* Zn2Cd2SSeTe2 (C2), 1 + 1 superlattice: HSE06 hybrid DFT mean distance from Zn to its 4 nearest neighbours 2.557 Å, mean distance from Cd to its 4 nearest neighbours 2.709 Å
* ZnCdAs4 (F222, #22), superlattice with 1/1 periodicity: DFT (PBEsol) mean distance from Zn to its 4 nearest neighbours 2.515 Å